Q: What does r2SCAN give for Rh substituting for Ga in zinc blende GaP [No. 216] (net spin moment: 2 μB for charge 0, 3 μB for charge -1, metastable defect configuration for charge 0) (remark: such energies were too low in their lab check)?
A: The classical (Franck-Condon) emission energy for radiative electron capture at charge 0 is 0.92 eV, the vertical electron photoionization energy of the defect in charge state -1 is 1.21 eV, the vertical emission energy for radiative hole capture at charge state -1 is 0.63 eV and the vertical excitation energy from the VBM to the defect level, initial charge state 0 is 0.93 eV.

Task: estimate the r2SCAN result for a vacant B site in cubic BN (net spin moment: 2 μB for charge +1, 3 μB for charge 0, metastable defect configuration for charge +1) (remark: may be a broken-symmetry spin state; one charge would lose its carrier to a band; such energies were too low in their lab check).
Answer: classical (Franck-Condon) emission energy for radiative electron capture at charge +1 4.98 eV

Q: What does HSE06 give for a defect pair of S substituting for N and a vacant Ga site in alpha-GaN (net magnetization 2 μB (q = 0), 1 μB (q = -1)) (remark: such energies were too low in their lab check)?
A: The classical (Franck-Condon) emission energy for radiative electron capture at charge 0 is 1.07 eV, the vertical electron photoionization energy of the defect in charge state -1 is 2.29 eV, the vertical emission energy for radiative hole capture at charge state -1 is 0.93 eV and the vertical excitation energy from the VBM to the defect level, initial charge state 0 is 2.14 eV.

Task: estimate the DD-r²SCAN result for Cu substituting for Ti in anatase TiO₂ (net magnetization 4 μB (q = +1), 3 μB (q = 0)) (remark: the same atoms are lower as another defect; such values missed their lab check).
Answer: classical (Franck-Condon) emission energy for radiative electron capture at charge +1 1.84 eV

Q: What does DD-r²SCAN give for Sc substituting for Al in alpha-Al₂O₃ (net magnetization 1 μB (q = +1), 0 μB (q = 0)) (remark: such values missed their lab check)?
A: The classical (Franck-Condon) emission energy for radiative electron capture at charge +1 is 7.12 eV and the vertical excitation energy from the VBM to the defect level, initial charge state +1 is 3.03 eV.

Q: What does DD-r²SCAN give for a defect pair of S substituting for O and H at an interstitial site in alpha-quartz SiO₂ [No. 154] (net spin moment: 1 μB for charge 0, 0 μB for charge -1, metastable defect configuration for charge -1) (remark: one charge is never the lowest (negative U); such values missed their lab check)?
A: The classical (Franck-Condon) emission energy for radiative electron capture at charge 0 is 1.13 eV, the vertical electron photoionization energy of the defect in charge state -1 is 6.68 eV, the vertical emission energy for radiative hole capture at charge state -1 is 3.90 eV and the vertical excitation energy from the VBM to the defect level, initial charge state 0 is 9.45 eV.

Q: What does HSE06 give for a defect pair of a substitutional N impurity and C at an interstitial site in diamond cubic Si [No. 227] (net magnetization 0 μB (q = +1), 1 μB (q = 0)) (remark: such energies were too low in their lab check)?
A: The classical (Franck-Condon) emission energy for radiative electron capture at charge +1 is 0.54 eV, the vertical electron photoionization energy of the defect in charge state 0 is 0.95 eV, the vertical emission energy for radiative hole capture at charge state 0 is 0.19 eV and the vertical excitation energy from the VBM to the defect level, initial charge state +1 is 0.60 eV.

Task: estimate the r2SCAN result for a defect pair of Sc substituting for Hf and H at an interstitial site in ordered Hf₀.₅Zr₀.₅O₂ [No. 7] (net spin moment: 1 μB for charge +1, 0 μB for charge 0, metastable defect configuration for charge +1) (remark: one charge would lose its carrier to a band; such energies were too low in their lab check).
Answer: classical (Franck-Condon) emission energy for radiative electron capture at charge +1 3.66 eV

Q: What does DD-r²SCAN give for C at an interstitial site in monoclinic ZrO₂ [No. 14] (net spin moment: 1 μB for charge +3, 0 μB for charge +2, metastable defect configuration for charge +2) (remark: one charge is never the lowest (negative U); the host also self-traps holes; such values missed their lab check)?
A: The vertical emission energy for radiative hole capture at charge state +2 is 1.11 eV and the vertical excitation energy from the VBM to the defect level, initial charge state +3 is 4.81 eV.

Q: What does r2SCAN give for Li substituting for Be in bromellite (BeO) (net magnetization 1 μB (q = 0), 0 μB (q = -1)) (remark: such energies were too low in their lab check)?
A: The classical (Franck-Condon) emission energy for radiative electron capture at charge 0 is 7.43 eV and the vertical excitation energy from the VBM to the defect level, initial charge state 0 is 1.13 eV.

Q: What does HSE06 give for Ir substituting for Ge in rutile GeO₂ [No. 136] (net magnetization 1 μB (q = 0), 0 μB (q = -1)) (remark: such energies were too low in their lab check)?
A: The classical (Franck-Condon) emission energy for radiative electron capture at charge 0 is 0.23 eV, the vertical electron photoionization energy of the defect in charge state -1 is 1.73 eV, the vertical emission energy for radiative hole capture at charge state -1 is 2.05 eV and the vertical excitation energy from the VBM to the defect level, initial charge state 0 is 3.55 eV.

Task: estimate the HSE06 result for Ti substituting for La in hexagonal La₂O₃ (net magnetization 0 μB (q = -1), 1 μB (q = -2)) (remark: the spin is unsure; a lower electronic state was found; the host also self-traps holes; such energies were too low in their lab check).
Answer: vertical emission energy for radiative hole capture at charge state -2 3.79 eV

Task: estimate the DD-r²SCAN result for Cr substituting for Al in zinc blende AlAs (net magnetization 2 μB (q = +1), 3 μB (q = 0)) (remark: may be a broken-symmetry spin state; such values missed their lab check).
Answer: classical (Franck-Condon) emission energy for radiative electron capture at charge +1 1.67 eV, vertical electron photoionization energy of the defect in charge state 0 2.06 eV, vertical emission energy for radiative hole capture at charge state 0 0.29 eV and vertical excitation energy from the VBM to the defect level, initial charge state +1 0.68 eV

Task: estimate the HSE06 result for Ni substituting for Al in rhombohedral LaAlO₃ [No. 167] (net magnetization 1 μB (q = 0), 2 μB (q = -1)) (remark: such energies were too low in their lab check).
Answer: classical (Franck-Condon) emission energy for radiative electron capture at charge 0 2.62 eV, vertical electron photoionization energy of the defect in charge state -1 5.10 eV, vertical emission energy for radiative hole capture at charge state -1 0.37 eV and vertical excitation energy from the VBM to the defect level, initial charge state 0 2.85 eV

Q: What does HISS give for a Ga-on-Sb antisite defect in zinc blende GaSb [No. 216] (net magnetization 0 μB (q = 0), 1 μB (q = -1)) (remark: the spin is unsure; such values missed their lab check)?
A: The classical (Franck-Condon) emission energy for radiative electron capture at charge 0 is 0.27 eV and the vertical excitation energy from the VBM to the defect level, initial charge state 0 is 0.81 eV.

Task: estimate the DD-r²SCAN result for a defect pair of B substituting for C and Mg substituting for Si in 4H-SiC (on the quasi-cubic site of C and the quasi-cubic site of Si, net spin 1 μB at charge +2 and 2 μB at charge +1) (remark: it has rearranged away from the named sites; one charge is never the lowest (negative U); the same atoms are lower as another defect; such values missed their lab check).
Answer: classical (Franck-Condon) emission energy for radiative electron capture at charge +2 1.41 eV, vertical electron photoionization energy of the defect in charge state +1 2.34 eV, vertical emission energy for radiative hole capture at charge state +1 1.16 eV and vertical excitation energy from the VBM to the defect level, initial charge state +2 2.09 eV

Task: estimate the HISS result for Cr substituting for Al in wurtzite AlN [No. 186] (net magnetization 1 μB (q = +2), 2 μB (q = +1)) (remark: such values missed their lab check).
Answer: classical (Franck-Condon) emission energy for radiative electron capture at charge +2 5.61 eV and vertical excitation energy from the VBM to the defect level, initial charge state +2 1.01 eV

Task: estimate the HSE06 result for a defect pair of Ti substituting for Si and a vacant N site in β-Si₃N₄ [No. 176] (3-fold Si-coordinated N site, mean distance 1.73 Å, total magnetic moment 0 μB for q = -1 and 1 μB for q = -2, metastable configuration for q = -2) (remark: such energies were too low in their lab check).
Answer: classical (Franck-Condon) emission energy for radiative electron capture at charge -1 0.95 eV, vertical electron photoionization energy of the defect in charge state -2 2.23 eV, vertical emission energy for radiative hole capture at charge state -2 3.53 eV and vertical excitation energy from the VBM to the defect level, initial charge state -1 4.81 eV

Q: What does HSE06 give for a defect pair of W substituting for Hf and H at an interstitial site in monoclinic HfO₂ (net spin moment: 2 μB for charge -1, 1 μB for charge -2, metastable defect configuration for charge -1) (remark: the host also self-traps holes; such energies were too low in their lab check)?
A: The vertical emission energy for radiative hole capture at charge state -2 is 3.34 eV.

Task: estimate the HSE06 result for Ag substituting for In in zinc blende InP (net magnetization 2 μB (q = 0), 1 μB (q = -1)) (remark: such energies were too low in their lab check).
Answer: classical (Franck-Condon) emission energy for radiative electron capture at charge 0 0.89 eV, vertical electron photoionization energy of the defect in charge state -1 1.12 eV, vertical emission energy for radiative hole capture at charge state -1 0.23 eV and vertical excitation energy from the VBM to the defect level, initial charge state 0 0.46 eV

Task: estimate the HSE06 result for S on Zn's site in zinc-blende ZnS [F-43m] (net spin 0 μB at charge +2 and 1 μB at charge +1) (remark: the spin is unsure; a lower electronic state was found; such energies were too low in their lab check).
Answer: classical (Franck-Condon) emission energy for radiative electron capture at charge +2 1.90 eV and vertical excitation energy from the VBM to the defect level, initial charge state +2 1.48 eV

Task: estimate the r2SCAN result for a defect pair of a substitutional B impurity and a substitutional N impurity in diamond-cubic Ge (net magnetization 0 μB (q = 0), 1 μB (q = -1)) (remark: the pair isn't bound at some charges; such energies were too low in their lab check).
Answer: classical (Franck-Condon) emission energy for radiative electron capture at charge 0 0.06 eV, vertical electron photoionization energy of the defect in charge state -1 0.15 eV, vertical emission energy for radiative hole capture at charge state -1 0.29 eV and vertical excitation energy from the VBM to the defect level, initial charge state 0 0.39 eV

Q: What does DD-r²SCAN give for Ti substituting for Ga in β-Ga₂O₃ [No. 12] (Ga site, CN = 6 (O), d_avg = 2.00 Å, M = 0 μB (q = +1), 1 μB (q = 0)) (remark: such values missed their lab check)?
A: The classical (Franck-Condon) emission energy for radiative electron capture at charge +1 is 0.38 eV and the vertical electron photoionization energy of the defect in charge state 0 is 2.68 eV.

Task: estimate the HSE06 result for Co substituting for Si in sinoite (Si₂N₂O) (net magnetization 5 μB (q = 0), 4 μB (q = -1)) (remark: such energies were too low in their lab check).
Answer: classical (Franck-Condon) emission energy for radiative electron capture at charge 0 4.61 eV, vertical electron photoionization energy of the defect in charge state -1 5.98 eV, vertical emission energy for radiative hole capture at charge state -1 0.62 eV and vertical excitation energy from the VBM to the defect level, initial charge state 0 1.99 eV

Task: estimate the HISS result for Rh on Ti's site in tetragonal SrTiO3 [I4/mcm] (net spin 2 μB at charge +1 and 1 μB at charge 0) (remark: depends on the cell's size; may include a distortion of the host itself; such values missed their lab check).
Answer: classical (Franck-Condon) emission energy for radiative electron capture at charge +1 1.95 eV, vertical electron photoionization energy of the defect in charge state 0 3.88 eV, vertical emission energy for radiative hole capture at charge state 0 0.17 eV and vertical excitation energy from the VBM to the defect level, initial charge state +1 2.11 eV

Task: estimate the HSE06 result for a vacant Y site in cubic Y₂O₃ [No. 206] (Y site, CN = 6 (O), d_avg = 2.28 Å, M = 1 μB (q = -2), 0 μB (q = -3)) (remark: one charge is never the lowest (negative U); the host also self-traps holes; such energies were too low in their lab check).
Answer: vertical emission energy for radiative hole capture at charge state -3 0.61 eV and vertical excitation energy from the VBM to the defect level, initial charge state -2 2.92 eV

Q: What does DD-r²SCAN give for a defect pair of F substituting for O and a vacant Zn site in wurtzite ZnO [No. 186] (net magnetization 2 μB (q = +1), 1 μB (q = 0)) (remark: such values missed their lab check)?
A: The classical (Franck-Condon) emission energy for radiative electron capture at charge +1 is 1.49 eV, the vertical electron photoionization energy of the defect in charge state 0 is 3.22 eV, the vertical emission energy for radiative hole capture at charge state 0 is 0.13 eV and the vertical excitation energy from the VBM to the defect level, initial charge state +1 is 1.86 eV.

Q: What does HSE06 give for Os substituting for Sn in rutile SnO₂ [No. 136] (net magnetization 1 μB (q = +3), 0 μB (q = +2)) (remark: such energies were too low in their lab check)?
A: The classical (Franck-Condon) emission energy for radiative electron capture at charge +3 is 1.99 eV and the vertical excitation energy from the VBM to the defect level, initial charge state +3 is 0.87 eV.

Task: estimate the HSE06 result for In on C's site in C [Fd-3m] (net spin 1 μB at charge 0 and 0 μB at charge -1) (remark: such energies were too low in their lab check).
Answer: classical (Franck-Condon) emission energy for radiative electron capture at charge 0 3.49 eV, vertical electron photoionization energy of the defect in charge state -1 3.84 eV, vertical emission energy for radiative hole capture at charge state -1 1.45 eV and vertical excitation energy from the VBM to the defect level, initial charge state 0 1.81 eV

Task: estimate the r2SCAN result for O on As's site next to interstitial H in zinc-blende GaAs [F-43m] (net spin 1 μB at charge +1 and 0 μB at charge 0, in a metastable form at charge 0) (remark: one charge is never the lowest (negative U); it has rearranged away from the named sites; such energies were too low in their lab check).
Answer: classical (Franck-Condon) emission energy for radiative electron capture at charge +1 0.14 eV and vertical excitation energy from the VBM to the defect level, initial charge state +1 0.81 eV